Q: What does LDA on r²SCAN+rVV10 geometries give for a vacuum-separated HfO<sub>2</sub> (011) slab containing 8 cation planes and constructed from the non-centrosymmetric orthorhombic structure (space group Pca2_1) (P along c, adsorption of 1 OH⁻ on the P+ surface and 1 H⁺ on the P− surface per 37 Å²) (remark: not checked against measurements; the bare film is only metastable)?
A: The adsorption energy ΔE<sub>ads</sub> of H<sub>2</sub>O on the bare slab, normalized per pair of surface charges added (negative if stabilizing) is -3.119 eV.